Simulation summary

GaN (space group P6₃mc, hexagonal), Li_i at a pure-edge threading dislocation with b = 1/3⟨11-20⟩, Burgers vector 1/3⟨11-20⟩, line along [0001], glide plane (1-100), core structure: 8 ring, one defect per 10.4 Å of line | r2SCAN | shortest bond length of Li at the dislocation core in the +1 charge state: 1.88 Å | Löwdin charge on Li at the dislocation core in charge state +1: 0.79 e | distance from the dislocation core center to the most stable site, q = +1: 1.3 Å | percentage excess in Voronoi volume, in the pristine core, at its preferred site in charge state +1: 11.1 %